formula, space group, system, functional, remark, calculated HOMO-LUMO gap [eV], calculated widest gap in the density of states around E_F [eV]
HgZn2S2Te, "P3m1, No. 156", "Se-on-S substitution (site 2 of 4), doped with 25% selenium", HSE06, "doubtful: the k-mesh, or the interpolation on it, may be too coarse", 0.159, 0.204